bixbyite In2O3, F hopping between interstitial positions, path: the lowest for long-range travel, charge -1
functional: r²SCAN
remark: not checked against measurements
lowest principal value of the saddle's elastic dipole less the ground state's orientation average (positive if it expands the crystal): -2.9 eV
middle principal value of the saddle's elastic dipole less the ground state's orientation average (positive if it expands the crystal): 0.8 eV
highest principal value of the saddle's elastic dipole less the ground state's orientation average (positive if it expands the crystal): 6.7 eV

CF4 on the bare surface of amorphous InGaZnO4, coverage 0.86 per nm², intact
functional: r2SCAN+rVV10
remark: one small patch, and a learned potential made the glass
shortest nonbonded distance from adsorbate F to surface Zn: 2.78 Å
largest change in C-F bond length on adsorption: 0.016 Å

the aqueous cleavage of the Si-N bond of Si(NH2)2F-NHSiH3 (a cluster model of silicon nitride) by HF2⁻, no further explicit waters, etchant at 1 mol/L, associative path
functional: DLPNO-CCSD(T)/CBS//B3LYP-D4 plus ωB97M-V/SMD solvation
remark: this method missed its lab check; with so few waters the separated reactants lie too high, so the etchant seems too reactive
Gibbs energy of the product complex relative to the separated reactants (25 °C): -54.3 kJ/mol

amorphous TiO2 with 4.1 OH per nm², reaction C4H9S* → C4H8 + S* + H* at a full inhibitor layer of butanethiol (bound by BuSH + OH* → C4H9S* + H2O; 2.7 per nm²), 1.46 nm² cell
functional: transition-state theory on ωB97M-V//r2SCAN+rVV10
remark: r2SCAN+rVV10 missed its lab check on layers' densities and losses; one patch of a glass that a learned potential made; with estimated vibrations
log10 of the rate constant of the forward reaction in s⁻¹ (250 °C): -10.6

elementary step NH3(ads) + O(ads) → NH2(ads) + OH(ads) on the Si-terminated (111) surface of NiSi2
functional: r2SCAN+rVV10//rev-vdW-DF2
remark: the same calculation in rev-vdW-DF2 missed its lab check; no saddle, as the path falls straight to the products; the top lies below the separated reactants or products
energy of the proposed path's top above the separately adsorbed reactants: -0.73 eV

gas-phase dissociative electron attachment e⁻ + Hdmap → (CH3)2NCH2CHCH3 + OH⁻, parent molecule: 1-dimethylamino-2-propanol
functional: ωB97M-V//ωB97X-D3(BJ)
remark: not checked against measurements
thermochemical threshold energy at 0 K: 2.41 eV

amorphous SiCN:H dielectric whose H atomic fraction is 39% (represented by Si36N22C28H54), reaction Si-H + HBr → Si-Br + H2 of one molecule with one Si-H bond, mean over 3 typical bonds
functional: r2SCAN on r2SCAN+rVV10 geometries
remark: barely checked against measurements; the glass is a bond-switching model; probably about 0.2 eV too low, to judge by coupled cluster on molecules
transition-state energy (relative to the free gas and the empty glass): 1.17 eV
activation barrier (from the molecule's lowest state beside the bond): 1.36 eV

decomposition of surface-bound H2O to surface-bound OH and hydrogen adatom on Ir(111)
functional: harmonic transition-state theory on optB88-vdW//rev-vdW-DF2
remark: the same calculation in rev-vdW-DF2 missed its lab check on barriers
log10 of the forward rate constant in s⁻¹ (200 °C): 5.0
log10 of the forward rate constant in s⁻¹ (300 °C): 6.2
log10 of the forward rate constant in s⁻¹ (400 °C): 7.1
log10 of the backward rate constant in s⁻¹ (300 °C, per site at unit coverages): 8.5
log10 of the reaction probability per collision from the gas (300 °C): -4.7

diamond cubic Si (Fd-3m), S on Si's site next to Sn on Si's site, charge +2, atom: S with 3 Si at 2.38 to 2.39 Å and 1 Sn at 2.69 Å, part of the defect
functional: HSE06 ΔSCF on r2SCAN geometries
remark: such values missed their lab check, which had only other elements; one k-point can split like atoms by about 0.3 eV; less sure, as charge may have moved towards the hole
core-level S 2p binding-energy shift (relative to S on Si's site at charge 0): 1.30 eV

diffusion of the interstitial C in bulk C11b WSi2
functional: r²SCAN
remark: not checked against measurements
migration barrier: 0.88 eV

pair of neutral Ca and Ir atoms in vacuum, lowest electronic state found, relative to the separate atoms
functional: scalar-relativistic LDA
remark: not checked against measurements
interaction energy (0.3 Å apart): 8747.8 eV
interaction energy (0.35 Å apart): 5858.6 eV
interaction energy (0.4 Å apart): 4028.2 eV
interaction energy (0.45 Å apart): 2830.6 eV
interaction energy (0.5 Å apart): 2038.9 eV
interaction energy (0.6 Å apart): 1128.2 eV

pair of neutral Na and Sc atoms in vacuum, lowest electronic state found, spin-unrestricted
functional: scalar-relativistic r2SCAN
expectation value of S² (0.4 Å apart): 0.00
expectation value of S² (0.45 Å apart): 2.01
expectation value of S² (0.5 Å apart): 2.00
expectation value of S² (0.6 Å apart): 2.00
expectation value of S² (0.7 Å apart): 2.04
expectation value of S² (0.8 Å apart): 2.09

the aqueous reaction HF + Si(SiH3)(OSiH3)3 → SiF(OSiH3)3 + SiH4, undissociated molecules at 1 mol/L in pure water, no explicit solvent
functional: PBE0-D3(BJ)/SMD//B3LYP-D4
remark: checked against only a few measurements; the continuum hydrates HF too weakly
Gibbs energy of reaction at 25 °C: -135.5 kJ/mol

amorphous InGaZnO_x (In/Ga/Zn molar ratio 2/1/2), 14 O atoms (those within 4 Å of the defect) at an O vacancy holding one H (charge +1; as H on metal; the missing O was bonded to 1 In and 2 Ga; nearest metals Ga at 2.1 Å, Ga at 2.4 Å, In at 2.7 Å, Zn at 3.2 Å and Zn at 3.2 Å)
functional: r²SCAN
remark: not checked against measurements; a learned potential made the glass; without the cell's charged background, about 0.2 eV higher per unit of positive charge
mean initial-state O 1s binding-energy shift (relative to the same atoms without the defect): 0.25 eV

C2H4 adsorbed on Si-terminated TiSi(210) (axes b < c < a)
functional: rev-vdW-DF2
zero-point energy change on adsorption: 0 eV
net Bader charge on the adsorbate: -0.79 e
work function change on adsorption (one adsorbate per 0.97 nm²): -0.27 eV
highest harmonic wavenumber of the adsorbate: 3076 cm-1

Zr(NMe2)4 adsorbed on β-Si3N4(0001) with 6.0 F and 6.0 NH per nm², coverage 0.67 per nm², intact
functional: r2SCAN+rVV10
remark: at best metastable, as a reacted form is lower in r2SCAN+rVV10
net Bader charge on the adsorbate: 0.08 e
vacuum level shift on adsorption: -0.09 eV

gaseous ZnCpMe, name: (cyclopentadienyl)(methyl)zinc
functional: ωB97X-D3(BJ)
zero-point energy: 3.253 eV

bare Ru(0001), N atom (in H3N2; bonded to H and N, and to 2 Ru of the surface) of the adsorbed product of the step N2H4 → NHNH2* + H* (N2H4 dissociates at a bond to H), coverage 0.99 per nm²
functional: r2SCAN+rVV10
remark: the product may have lower forms
bond length N-H: 1.02 Å
bond length N-N: 1.45 Å
bond length N-Ru (to the surface): 2.11 Å
height above the adsorbate-free surface's top heavy atom: 1.7 Å

(CH3)2NNH2 on the Hf/N-terminated (100) surface of HfN
functional: rev-vdW-DF2
remark: the program warned about an electronic state
shortest bond from adsorbate N to surface Hf: 2.54 Å
longest C-N bond length within the adsorbate: 1.48 Å
N-N bond length within the adsorbate: 1.47 Å

CsCl-type NiAl(110)–Cl–CsCl-type NiAl(110) junction with 3.4 Cl atoms per nm², listed from the bottom up, close-packed rows parallel
functional: PBEsol + Landauer transport
remark: the same calculation in r2SCAN missed its lab check on sharp joins of pure metals; an idealized interface; a lower structure may exist
specific resistance: 0.925 fΩ m²
mean electron reflection probability: 48.8 %
Landauer conductance per area: 0.5279 ×10¹⁵ S/m²

fluorinated α-Al2O3 (0001) surface with an F coverage of 15.3 nm⁻², reaction AlBr2* + F* + SiBr4(g) → AlBr3* + SiFBr3(g) at a top Al atom (originally bonded to 3 O and 3 F), 1.37 nm² cell
functional: ωB97M-V//r2SCAN+rVV10
remark: not checked against measurements; a state may be metastable
reaction energy of the ligand's uptake: 0.71 eV

Ni6 cluster adsorbed on the bare theta-TaN(0001) surface with Ta termination, lowest flat-lying form
functional: GGA-PBEsol
shortest Ni-Ni distance within the cluster: 2.60 Å
shortest distance to a surface Ta atom: 2.40 Å
net Bader charge on the cluster: -2.86 e
net Hirshfeld spin moment on the cluster: 0.0 μB
adhesion energy against the free cluster frozen in this shape (positive if bound): 21.36 eV

HfO2 (Pca21), C on Hf's site
functional: r²SCAN
remark: the spin is unsure
local moment on the C atom (charge +3, in its PAW sphere): 0.00 μB
local moment on the C atom (charge -3, in its PAW sphere): 0.37 μB

InP, Ru hopping between interstitial positions, path: the lowest for long-range travel, charge 0
functional: r²SCAN
migration barrier: 0.50 eV